Computed values

We ran r2SCAN+rVV10 on Y2Co2Se5 (C2/m) and found that its total magnetic moment per atom is 0.00 μ_B/atom. When FeRbSiO4 (P2_1/c, no. 14) is calculated with r2SCAN+U, the ρ is 3.43 g/cm³ and the formation energy ΔEcp relative to the most competing phases is -20 meV/atom. When TaCr2C2P (P63/mmc) (j: 0.35, double counting: fixed, bands: r2scan, kelvin: 600) is calculated with r2SCAN+DMFT at 600 K with J = 0.35 eV and a fixed double counting, the magnetic-ion PDOS normalized to the total DOS at the poorer DMFT gap edge (0 when the gap is absent or determined by a wide band) is 0.00 %. When Sn3CuFe2Hf3 (P-62m, no. 189) is calculated with r2SCAN, the ρ is 10.95 g/cm³, the formation energy ΔEcp relative to the most competing phases is 62 meV/atom, the cohesive energy per atom is 4.89 eV per atom and the density of states at the Fermi energy is 0.33 per eV per atom. When ZnBeP2 (Pca2_1, no. 29) is calculated with HSE06, the calculated VBM–CBM gap is 1.37 eV. When MoSnBaO6 (P-1, no. 2) is calculated with r2SCAN, the E_f is -2.39 eV per atom. We ran r2SCAN on ZnLu2O4 (Pmn2_1, no. 31) and found that its ρ is 8.46 g/cm³, its formation energy ΔEcp relative to the most competing phases is 84 meV/atom and its cohesive energy per atom is 6.21 eV per atom. When pentatungsten trisilicide (I4/mcm, no. 140) is calculated with r2SCAN, the calculated VBM–CBM gap is 0.00 eV. Experimentally, it has a band gap of 0 eV (a metal, no gap). We ran BEEF-vdW against the same mixture relaxed again on SrMnGa2O6 (C2/c) (compare: mixture) and found that its E(compound) − E(competing-phase mixture) in BEEF-vdW is 3 meV/atom. When PdCo2 (P-3m1, no. 164) is calculated with r2SCAN, the V/N is 12.3 Å3/atom. We ran r2SCAN+rVV10 on Bi2Ba5O2 (P4/mmm, no. 123) and found that its total magnetic moment per atom is 0.00 μ_B/atom. When Ti2CaO4 (I4_122, no. 98) is calculated with r2SCAN, the E_f is -3.15 eV per atom. When Mn3CaSi2 (P6/mmm, no. 191) is calculated with r2SCAN, the total magnetic moment per atom is 0.00 μ_B/atom. When Rh3F4 (P1) is calculated with r2SCAN (remark: the magnetic order is undecided), the total magnetic moment per atom is 0.03 μ_B/atom. When PdMnGe2 (P-3m1, no. 164) is calculated with r2SCAN, the ρ is 7.58 g/cm³, the formation energy ΔEcp relative to the most competing phases is 94 meV/atom, the cohesive energy per atom is 3.98 eV per atom and the density of states at the Fermi energy is 0.27 per eV per atom. We ran PET-OMat, harmonic, on a structure that the potential relaxed and DFT didn't on LaTiAs2 (Pbcm) and found that its wavenumber of the lowest-lying q = 0 optical phonon computed with an ML potential (negative for an unstable mode) is 14 cm⁻¹, its maximum phonon frequency at Γ from a machine-learned interatomic potential (no NAC) is 296 cm⁻¹, its phonon ω_min over cell-doubling q (ML potential, < 0 if imaginary) is 7 cm⁻¹, its frequency of the most unstable phonon mode with a machine-learned interatomic potential (negative, or 0 if all modes are stable) is 0 cm⁻¹, its phonon ω_max (MLIP) is 296 cm⁻¹ and its first moment of the normalised phonon DOS from a machine-learned potential is 149 cm⁻¹.